Simulation summary

crystal & symmetry & case & theory & result \\
\hline
Hf₅C₄N & C2/m, monoclinic & (110) slab, film thickness 12.3 Å & hybrid DFT (HSE06) & calculated Eg 0.00 eV \\
Al₅Ni₂Zr & I4/mmm, tetragonal & (100) slab, film thickness 10.0 Å & hybrid DFT (HSE06) & electronic density of states near the Fermi level (within about 0.2 eV) 0.302 states/eV per atom \\